VWGe4 [P4/mmm] by MACE-MPA-0 (machine-learned potential) → compression modulus 135 GPa
WMoC [I41md] by PET-OMat-S (machine-learned potential) → compression modulus 267 GPa
TaSiC2 [R3m] by PET-OMat-S (machine-learned potential) → compression modulus 193 GPa
HfNbGe2 [P4/mmm] by DFT-r2SCAN → compression modulus 135 GPa